When the etch step (*NH)2(*O)Si(OH) + H2O(g) → (*NH)2Si(OH)2 + *OH (H2O breaking the Si-O back bond) on amorphous Si$_{2}$N$_{2}$O surface with 1.7 NH$_{2}$/nm², 3.4 OH/nm² and 3.4 NH/nm² (attack on the 1.66 Å bond of the Si with pre-reaction bonds to O (1.62, 1.66 Å) and N (1.70, 1.73 Å), in a cell of 1.18 nm²) is calculated with HSE06-D3(BJ)//r²SCAN+rVV10 (remark: r2SCAN+rVV10 missed its lab check on barriers; a lower path may exist; its edge-sharing tetrahedra may be unusually reactive; one patch of a glass that a learned potential made; one site of one small amorphous model; the surface is metastable, as it has a lower form), the reaction barrier measured from the adsorbed initial state is 2.32 eV, the E(TS) − E(separated reactants) is 1.60 eV and the reverse activation energy is 2.02 eV.

When vacancy-mediated migration of Rh in HfN (space group Fm$\bar{3}$m, #225) (on the N sublattice, in a pair with one N vacancy) is calculated with optB86b-vdW on r²SCAN geometries (remark: not checked against measurements), the vacancy–solute binding energy, positive for attraction is 0.03 eV.

When the gas-phase ligand exchange TiHCpCl2 + SiH4 → TiH2CpCl + SiH3Cl is calculated with ωB97X-D3(BJ), the new Ti–H bond length in the first product is 1.68 Å, the Ti–H Mayer bond order in the first product (new bond) is 0.94, the Hirshfeld partial charge on the Ti atom of the first product is 0.34 e, the Si-Cl bond length in the second product (bond formed by the reaction) is 2.05 Å, the Mayer bond order of the new Si-Cl bond in the second product is 1.13 and the charge on the silicon centre in the second product by Hirshfeld partitioning is 0.34 e.

When the reaction PHC(CH3)3* → PH2* + CH2C(CH3)2(g) (β-hydride elimination; the group's β H atom goes to the P atom that bore the alkyl) at the two atoms of one dimer (Si-PHC(CH3)3 and Si-H) on otherwise H-covered Si(001)-2×1 (2.36 nm² cell) is calculated with ωB97M-V//r²SCAN+rVV10 (remark: not checked against measurements), the energy of reaction to the separated products is 1.22 eV, the ΔE$_{r}$ to the adsorbed product state, prior to desorption is 0.89 eV and the desorption energy of the gas-phase product is 0.34 eV.

When an individual V atom on the (111) surface of Ag is calculated with r²SCAN+rVV10 (remark: this method missed its lab check on metal adatoms), the ΔE$_{ads}$ from the free atom (negative = exothermic) is -2.309 eV.

We ran LC-ωPBE-D3(BJ)/SMD//B3LYP-D4 with no outer waters on the aqueous equilibrium [VO(H2O)5]²⁺ + HPO4²⁻ ⇌ [VO(HPO4)(H2O)4] + H2O (ligand, in any protonation state: phosphate) (remark: the same calculation in ωB97M-V/SMD missed its lab check; the method's mean absolute error on like measurements is 10.4 log units) and found that its log stability constant (log₁₀ K) at 25 °C is 20.0.

We ran HSE06 on r²SCAN geometries on a Ga atom (bonded to 4 O; 3.94 Å from the defect) at interstitial H (charge -1; as H on metal; nearest metals Zn at 1.7 Å, Zn at 1.9 Å, Zn at 2.5 Å, Zn at 2.8 Å and Zn at 3.1 Å) in amorphous indium gallium zinc oxide with an atomic ratio of In:Ga:Zn = 2:1:3 (remark: such values missed their lab check; a learned potential made the glass; usually not the lowest form at this charge; includes a lasting rearrangement of the glass) and found that its ⁷¹Ga QCC (C_Q) is 4.5 MHz.

When Al(CH3CH(CH2)CH3)3 adsorbed on Al/Ni-terminated NiAl(110) precovered with 1.8 CH2CHCH2 per nm² (1.64 nm² of surface per periodic cell) is calculated with rev-vdW-DF2 (remark: this method missed its lab check on clean surfaces), the E$_{ads}$ (negative if bound) is -1.39 eV.

When the reaction N2H4* → 2 NH2* on Mo(321) precovered with 1.2 PhEt per nm² (1.67 nm² cell, PhEt: ethylbenzene) is calculated with harmonic transition-state theory on r²SCAN+rVV10//rev-vdW-DF2 (remark: the same calculation in rev-vdW-DF2 missed its lab check on clean surfaces' barriers), the log₁₀ of the forward rate constant k$_{f}$ (s⁻¹) at 200 °C is 12.1, the log₁₀ of the forward rate constant k$_{f}$ (s⁻¹) at 300 °C is 12.3, the log₁₀ of the forward rate constant k$_{f}$ (s⁻¹) at 400 °C is 12.5 and the log10(k$_{rev}$/s⁻¹) at 300 °C, per site at unit coverages is -22.4.

When the Zn$_{\mathrm{In}}$-H$_{\mathrm{i}}$ associate in bixbyite In$_{2}$O$_{3}$ (6-fold O-coordinated In site, mean distance 2.19 Å, total magnetic moment 1 μB for q = +1 and 0 μB for q = 0, metastable configuration for q = +1) is calculated with HISS (remark: the host itself traps this carrier about as well; this method missed its lab check), the transition level ε(+/0) measured from the VBM is 0.78 eV and the transition level ε(+/0) measured down from the CBM is 2.76 eV.

We ran LAK on r²SCAN geometries on an In atom (bonded to 7 O; 3.93 Å from the defect) at an O vacancy holding one H (charge +1; as H on metal; the missing O was bonded to 3 In and 1 Zn; nearest metals In at 2.0 Å, Zn at 2.0 Å, In at 2.3 Å, In at 2.4 Å and Ga at 3.2 Å) in amorphous indium gallium zinc oxide with an atomic ratio of In:Ga:Zn = 2:1:1 (remark: such values missed their lab check, which had only other elements; a learned potential made the glass) and found that its C_Q (e²qQ/h) of ¹¹⁵In is 237 MHz.

We ran rev-vdW-DF2//r²SCAN+rVV10 on the reaction F* + H* → HF(g) (recombinative desorption) at neighbouring atoms of two dimers in one row (Ge-F and Ge-H) on otherwise H-passivated Ge(001)-2×1 surface (cell cross-section 2.56 nm² parallel to the surface) (remark: not checked against measurements) and found that its energy of reaction to the separated products is 1.59 eV, its ΔE$_{r}$ to the adsorbed product state, prior to desorption is 1.29 eV and its desorption energy of the gas-phase product is 0.29 eV.

We ran HSE06 on the C_Si–F complex near the interface between SiO$_{2}$ and the polar faces of 4H-SiC (3.2 Å from the SiO$_{2}$/4H-SiC(0001) Si-face interface (interface 1), on the 4H-SiC side) (remark: one site in one model; its depth differs with its charge) and found that its M$_{tot}$ (spin) for charge state 0 is 1 Bohr magnetons and its largest Hirshfeld-projected spin on any one atom, an C atom, charge state 0 is 0.47 Bohr magnetons.

We ran ωB97X-D3(BJ) on the entrance-channel complex of the gas-phase IrF$_{6}$ + PH$_{3}$ → Ir(PH$_{2}$)F$_{5}$ + HF protolysis (quartet state) and found that its entropy relative to the separated reactants at 298 K and 1 bar is -117.8 J/(mol K), its additional inter-reactant F–P bond distance is 2.23 Å, its F-P MBO (additional reactant–reactant bond) is 0.27, its Hirshfeld charge of the first reactant fragment is -0.44 e and its integrated spin density on the atoms of reactant 1 is 2.24.

We ran r²SCAN-D4//ωB97X-D3(BJ) on the gas-phase ion-pair formation e⁻ + Hf(iPr)(NMe2)3 → Hf(NMe2)3⁺ + iPr⁻ + e⁻ (remark: not checked against measurements) and found that its 0 K thermochemical threshold energy is 8.42 eV.

When Li diffusing interstitially in IrO$_{2}$ (space group P4$_{2}$/mnm, #136) is calculated with r2SCAN, the Q$_{Bader}$(Li), lowest-energy state is 0.86 e, the Li magnetic moment in the lowest-energy configuration is 0 Bohr magnetons, the ground-state relaxation volume is 5.1 Å³ and the nearest lithium-oxygen separation in the lowest-energy state is 1.84 Å.